Computed values

Formula & Space group & Method & Elongation ratio of the Wulff shape & Flatness of the equilibrium crystal habit & Relative area of the most exposed facet family in the Wulff construction [%] & Weighted surface energy of the Wulff shape [J m-2] & Energy of formation of a 5 nm nanocrystal [eV per atom] & Wulff shape sphericity Ψ \\
\hline
tetragonal Y₂PSe & I4₁/amd, no. 141 & r²SCAN & 1.09 & 1 & 59 & 0.72 & -1.876 & 0.82 \\
tetragonal Sr₃FeTiO₇ & I4mm, no. 107 & r²SCAN & 1 & 1.36 & 42 & 0.87 & -2.811 & 0.84 \\
orthorhombic Sc₂ZrN₂ & Immm, no. 71 & r²SCAN+rVV10 & 1.08 & 1.032 & 61 & 1.73 & -1.527 & 0.84 \\
AgIn2SbTe2 & I-4m2 & r²SCAN+rVV10 & 1 & 1.57 & 40 & 0.42 & -0.157 & 0.90 \\